DFT results

Crystal  Space group  expt.  Functional  Remark  E_form [eV atom⁻¹]
Co2Zn2Ge  P-3m1  -  RPA@PBEsol  doubtful: it includes the strain energy of another functional's geometry  0.0
Ca₂Mg₂AsTe₂Cl  Imm2  -  DFT-LDA  -  -1.3
AgCdIrH6  F-43m  -  BLYP+D3(BJ)+SOC  -  0.1
YTiNb₂Ge₂  P4mm  -  r2SCAN meta-GGA  -  -0.6
ordered Mg₀.₅Zn₀.₅Se  P4̄m2  -  DFT (PBEsol)  -  -0.9
K₂NaAs  F4̄3m  -  MACE-MPA-0 (machine-learned potential)  -  -0.3
tetragonal CsSrCl₃  -  -  DFT (PBEsol)  -  -2.4
SrGaN  P4/nmm  -  DFT-LDA  -  -1.0
LaNi  R3̄m  LaNi (Cmcm): formation enthalpy = -49.6 kJ/mol (298 K, high temperature calorimetry)  DFT (PBEsol)  -  -0.2
VAu₂  Cmcm  -  MACE-MPA-0 (machine-learned potential)  -  0.0
ordered Ac₂Se₀.₅S₁.₅Te  Cm  -  DFT (PBEsol)  -  -2.0
MoRuAl  I4mm  -  PET-MAD-S 1.6 (machine-learned potential)  -  -0.3
Ag₂CdSiTe₄  I4̄2m  -  r2SCAN meta-GGA  -  -0.2
W3Cu2Al3  P3m1  -  HSE06 hybrid DFT  doubtful: it includes the strain energy of another functional's geometry  0.2
LuRhF₆  R3̄  -  r2SCAN meta-GGA  -  -3.0
Sn₂F₃Br  Cmcm  -  DFT-LDA  doubtful: it includes the strain energy of another functional's geometry  -2.1
Sc₃TiIr₄  P4/mmm  -  MACE-MPA-0 (machine-learned potential)  doubtful: it relaxed to a cell whose proportions differ from the given one's by over 8%  -1.0
Ba4MgSe5  R-3m  -  DFT (PBEsol)  -  -1.9
Mo₄ZnGaC₂  P6̄m2  -  r2SCAN meta-GGA  -  -0.1
TiCu₂Zn  Fm3̄m  -  revTPSS  -  -0.2
B₄N₃P  Cm  -  DFT (PBEsol)  -  -0.7
Sc₂N  I4₁/amd  -  DFT (PBEsol)  -  -1.4
Mo3W3Pt2  C2  -  HSE06 hybrid DFT  -  0.1
Ti₂NbAl₅  I4/mmm  -  PET-OMAD-S (machine-learned potential)  -  -0.4